Calculated properties

| crystal | case | method | remark | quadrupole interaction constant C_Q of the ⁷¹Ga nucleus [MHz] | quadrupolar asymmetry parameter ηQ |
|---|---|---|---|---|---|
| InGaZnO4 quenched into the amorphous state at 3 K ps⁻¹ | Ga atom (bonded to 5 O; to 4 O without the defect; 3.51 Å from the defect) at interstitial H (charge -1; as a hydroxyl; nearest metals Zn at 2.3 Å, Zn at 2.6 Å, Zn at 2.6 Å, In at 2.7 Å and Zn at 2.9 Å) | r2SCAN | such values missed their lab check; a learned potential made the glass; metals trap two of the electrons, and in HSE06 such forms are almost never as stable as charge +1; includes a lasting rearrangement of the glass | -8.8 | 0.84 |